We ran DFT-PBEsol on cubic N1 Ni4 (space group No. 221) (-0.5% (110) biaxial strain) and found that its mass density is 8.342 g/cm3, its nearest-neighbor distance averaged over all atoms is 1.985 Å, its shortest Ni–neighbor distance in the first coordination shell is 1.829 Å, its maximum distance from Ni to its first-shell neighbors is 2.616 Å and its strain along the (110) plane normal is 0.591 %.
We ran DFT (LDA) on Al1 Sb1 and found that its calculated bandgap is 1.12 eV. When it is measured, the band gap is 1.62 eV (cubic, 298 K).
We ran DFT-PBEsol on delafossite AgAlO2 (space group R-3m) (-1.2% uniaxial strain along [0001]) and found that its elastic strain energy is 2.473 meV per atom and its uniaxial stress σ (positive in tension) is -5.833 GPa.
When 4H-SiC (+4.5% biaxial (0001) strain at constant perpendicular cell length) is calculated with PET-OMat-S (machine-learned potential), the elastic strain energy is 68.73 meV per atom and the average in-plane stress (tensile positive) is 20.91 GPa.